First-principles data

Crystal & Space group & Functional & Result \\
\hline
Y-Pt-Ga compound Y₂Pt₅Ga₄ & Fmmm, no. 69 & r²SCAN & interband ε2 (0.5 eV) 67; interband ε2 (0.75 eV) 53; interband ε2 (1 eV) 33; interband ε2 (1.25 eV) 21; interband ε2 (1.5 eV) 16; interband ε2 (2 eV) 12 \\
La-Ag-Zn compound La₂Ag₅Zn₅ & Pmmm, no. 47 & r²SCAN & interband ε2 (3 eV) 6.0; interband ε2 (5 eV) 6.8 \\
Ti-Pt-Al compound TiPtAl & P-62c, no. 190 & r²SCAN & interband ε2 (3 eV) 13; interband ε2 (5 eV) 11 \\
Zr-Hg-In compound ZrHg₂In & P4/mmm, no. 123 & r²SCAN & interband ε2 (3 eV) 15; interband ε2 (5 eV) 9.8 \\
Sc-Ni-Al compound Sc₂NiAl & P4/mmm, no. 123 & r²SCAN & interband ε2 (0.5 eV) 49; interband ε2 (0.75 eV) 41; interband ε2 (1 eV) 32; interband ε2 (1.25 eV) 19; interband ε2 (1.5 eV) 15; interband ε2 (2 eV) 17 \\
CaCu3Ru4O12 & Im-3 & r²SCAN & interband ε2 (3 eV) 5.3; interband ε2 (5 eV) 5.9 \\
Ag-Au-Zn compound Ag₂Au₉Zn₄ & P-3m1, no. 164 & r²SCAN & interband ε2 (3 eV) 4.2; interband ε2 (5 eV) 4.3 \\
La-Ni-Zn compound La₂Ni₅Zn₅ & Pmmm, no. 47 & r²SCAN & interband ε2 (3 eV) 14; interband ε2 (5 eV) 6.5 \\
TaPt₂Se₃ (tantalum platinum selenide) & P2₁/m, no. 11 & r2SCAN+rVV10 & interband ε2 (0.5 eV) 11; interband ε2 (0.75 eV) 12; interband ε2 (1 eV) 16; interband ε2 (1.25 eV) 14; interband ε2 (1.5 eV) 9.7; interband ε2 (2 eV) 10 \\
Y-Ag-In compound YAgIn₂ & P4/mmm, no. 123 & r²SCAN & interband ε2 (0.5 eV) 33; interband ε2 (0.75 eV) 32; interband ε2 (1 eV) 25; interband ε2 (1.25 eV) 21; interband ε2 (1.5 eV) 23; interband ε2 (2 eV) 23 \\
La-Rh-Pd-Sn compound LaRhPdSn₂ & P4/nmm, no. 129 & r²SCAN & interband ε2 (3 eV) 9.9; interband ε2 (5 eV) 7.3 \\
Y-Sc-Au compound YScAu₆ & C2/m, no. 12 & r²SCAN & interband ε2 (3 eV) 8.8; interband ε2 (5 eV) 8.3 \\